Simulation summary

* tetragonal ZrCuSiP (P4/nmm, tetragonal), Zn dopant on a Cu site (ZnCu), 1 out of 8: r2SCAN meta-GGA density of states within about 0.4 eV of the Fermi level 0.205 states/eV per atom
* orthorhombic Ba3Mn2S6 (Fmmm, orthorhombic), K dopant on a Ba site (KBa) (8-fold site), 1 out of 9: DFT (PBEsol) density of states within about 0.4 eV of the Fermi level 0.356 states/eV per atom, spin polarisation near the Fermi level 67.87 %, net spin moment of the cell 23.62 μB, largest spin moment on one atom 3.368 μB
* AuCu2GaS4 (I-42m): HSEsol density of states within about 0.4 eV of the Fermi level 0.471 states/eV per atom
* Y2Pt9Ag (P4/mmm), neutral Pt vacancy (site 4 of 4), 24-atom cell: r2SCAN meta-GGA density of states within about 0.4 eV of the Fermi level 0.724 states/eV per atom
* tetragonal LaPdGeN (P4/nmm, tetragonal), O dopant on a N site (ON), 1 out of 8: rMS-RPBEl density of states within about 0.4 eV of the Fermi level 0.380 states/eV per atom
* mitrofanovite Pt3Te4 (R-3m), Li substituting for Pt (next to 3 Pt and 3 Te), 1 in 12: r2SCAN+SOC density of states within about 0.4 eV of the Fermi level 0.363 states/eV per atom
* tetragonal Hf2Ge (I4/mcm, tetragonal), Sr dopant on a Hf site (SrHf), 1 out of 16: HSEsol density of states within about 0.4 eV of the Fermi level 0.414 states/eV per atom
* trigonal Mg3RhPt2 (P-3m1, trigonal): TM density of states within about 0.4 eV of the Fermi level 0.245 states/eV per atom
* tetragonal Pd2AuAl (P4/mmm, tetragonal): r2SCAN+SOC density of states within about 0.4 eV of the Fermi level 0.309 states/eV per atom
* V10Si6C (P-31m): optB88-vdW density of states within about 0.4 eV of the Fermi level 0.717 states/eV per atom
* La2ScPt4Al3 (C222): DFT (PBEsol) density of states within about 0.4 eV of the Fermi level 0.747 states/eV per atom
* triclinic Fe4Rh4Ni5 (P-1, triclinic): r2SCAN meta-GGA density of states within about 0.4 eV of the Fermi level 0.680 states/eV per atom, spin polarisation near the Fermi level -35.57 %, largest spin moment on one atom 3.252 μB
* tetragonal MgLaPt (P4/nmm, tetragonal): optB88-vdW density of states within about 0.4 eV of the Fermi level 0.705 states/eV per atom
* orthorhombic Ca2CuAu (Cmmm, orthorhombic): DFT-LDA density of states within about 0.4 eV of the Fermi level 0.615 states/eV per atom
* trigonal HfSnS3Te (P3m1, trigonal), Sb dopant on a S site (SbS) (site 2 of 3), 1 out of 12: r2SCAN+D3(BJ)+SOC (remark: doubtful) density of states within about 0.4 eV of the Fermi level 0.249 states/eV per atom
* tetragonal ordered Sn0.2Ge0.8 (I4_1/a, tetragonal), In dopant on a Sn site (InSn), 1 out of 6: rev-vdW-DF2 density of states within about 0.4 eV of the Fermi level 0.156 states/eV per atom